According to r2SCAN+rVV10 shifted to the HSE06 gap, K2BaThS4 [P2/m] has a refractive index at 589 nm (at 34° from c) of 2.10, a refractive index at 589 nm (along b) of 2.22 and a refractive index at 589 nm (at 15° from a) of 2.25.
According to r2SCAN+rVV10 shifted to the HSE06 gap, KCaPrBr6 [P-31c] has a refractive index at 589 nm (across c) of 1.79 and a refractive index at 589 nm (along c) of 1.77.
At the r2SCAN+rVV10 shifted to the HSE06 gap level, FrRb3H4 [I4/mmm] shows a refractive index at 589 nm (across c) of 1.73 and a refractive index at 589 nm (along c) of 1.72.
At the r2SCAN shifted to the HSE06 gap level, K2(O2)Cl [I4/mmm] shows a refractive index at 589 nm (across c) of 1.51 and a refractive index at 589 nm (along c) of 1.63.
According to r2SCAN+rVV10 shifted to the HSE06 gap, CaMg2Cl6·12H2O [R-3] has a refractive index at 589 nm (across c) of 1.57 and a refractive index at 589 nm (along c) of 1.55. Experiment gives it a refractive index of 1.52 (tachyhydrite, at 589 nm, in the basal plane, 298 K) and a refractive index of 1.512 (tachyhydrite, at 589 nm, along c, 298 K).
At the r2SCAN shifted to the HSE06 gap level, ordered Sn0.875Ge0.125O2 [Immm] shows a refractive index at 589 nm (along a) of 1.96, a refractive index at 589 nm (along b) of 1.95 and a refractive index at 589 nm (along c) of 2.03.
According to r2SCAN shifted to the HSE06 gap, Na2BaOS [Cmcm] has a refractive index at 589 nm (along a) of 2.01, a refractive index at 589 nm (along b) of 1.99 and a refractive index at 589 nm (along c) of 2.00.
According to r2SCAN+U shifted to the HSE06 gap, RbCo(SO4)2 [C2/m] has a refractive index at 589 nm (at 29° from c) of 1.87, a refractive index at 589 nm (at 24° from a) of 1.96 and a refractive index at 589 nm (at 12° from b) of 2.02.
At the r2SCAN+rVV10 shifted to the HSE06 gap level, SmBiO2Br2 [P4mm] shows a refractive index at 589 nm (across c) of 2.40 and a refractive index at 589 nm (along c) of 2.27.
At the r2SCAN+rVV10 shifted to the HSE06 gap level, mercury indium selenide [I-4] shows a refractive index at 589 nm (across c) of 3.02 and a refractive index at 589 nm (along c) of 3.07.
At the r2SCAN shifted to the HSE06 gap level, Sr2ZnMoN4 [Pmmn] shows a refractive index at 589 nm (along a) of 2.53, a refractive index at 589 nm (along b) of 2.70 and a refractive index at 589 nm (along c) of 2.49.
At the r2SCAN shifted to the HSE06 gap level, Y2BiNpO8 [Cmmm] shows a refractive index at 589 nm (along a) of 0.00, a refractive index at 589 nm (along b) of 2.14 and a refractive index at 589 nm (along c) of 2.77.
According to r2SCAN shifted to the HSE06 gap, BaZn3(CO3)4 [R32] has a refractive index at 589 nm (across c) of 1.80 and a refractive index at 589 nm (along c) of 1.62.
According to r2SCAN+rVV10 shifted to the HSE06 gap, C10H10N4O6Zn [P21/c] has a refractive index at 589 nm (at 50° from a) of 1.54, a refractive index at 589 nm (along b) of 1.88 and a refractive index at 589 nm (at 37° from c) of 1.92.
According to r2SCAN+rVV10 shifted to the HSE06 gap, hannayite ((NH4)2Mg3(HPO4)4·8H2O) has a refractive index at 589 nm (at 42° from a) of 1.52, a refractive index at 589 nm (at 32° from b) of 1.53 and a refractive index at 589 nm (at 7° from c) of 1.55.
At the r2SCAN shifted to the HSE06 gap level, La2AuAs2O [C2/m] shows a refractive index at 589 nm (nearly perpendicular to the bc plane) of 3.57, a refractive index at 589 nm (along b) of 4.06 and a refractive index at 589 nm (at 9° from c) of 4.26.
At the r2SCAN shifted to the HSE06 gap level, AcIn(PO4)2 [P-3] shows a refractive index at 589 nm (across c) of 1.72 and a refractive index at 589 nm (along c) of 1.75.
At the r2SCAN shifted to the HSE06 gap level, Cs2Zn3O4 [Ibam] shows a refractive index at 589 nm (along a) of 1.93, a refractive index at 589 nm (along b) of 1.91 and a refractive index at 589 nm (along c) of 1.89.
According to r2SCAN+rVV10 shifted to the HSE06 gap, SrSbS2I [P2_1/m] has a refractive index at 589 nm (nearly perpendicular to the bc plane) of 2.29, a refractive index at 589 nm (at 5° from c) of 2.50 and a refractive index at 589 nm (along b) of 3.07.
At the r2SCAN shifted to the HSE06 gap level, CsGa2H3P2O10 [P2_1/c] shows a refractive index at 589 nm (at 29° from a) of 1.61, a refractive index at 589 nm (at 25° from c) of 1.62 and a refractive index at 589 nm (along b) of 1.63.
According to r2SCAN+U shifted to the HSE06 gap, YVO3 [Imma] has a refractive index at 589 nm (along a) of 2.44, a refractive index at 589 nm (along b) of 2.10 and a refractive index at 589 nm (along c) of 2.50.
According to r2SCAN shifted to the HSE06 gap+SOC, La3BiTe6 [Cmc2_1] has a refractive index at 589 nm (along a) of 3.59, a refractive index at 589 nm (along b) of 3.54 and a refractive index at 589 nm (along c) of 3.50.
At the r2SCAN shifted to the HSE06 gap level, FrCuScF6 [Imma] shows a refractive index at 589 nm (along a) of 1.53, a refractive index at 589 nm (along b) of 1.47 and a refractive index at 589 nm (along c) of 1.49.
According to r2SCAN shifted to the HSE06 gap, batisite (Na2BaTi2Si4O14) [Ima2] has a refractive index at 589 nm (along a) of 1.72, a refractive index at 589 nm (along b) of 1.72 and a refractive index at 589 nm (along c) of 1.82. Experiment gives it a refractive index of 1.727 (batisite, at 589 nm, least principal value) and a refractive index of 1.732 (batisite, at 589 nm, middle principal value).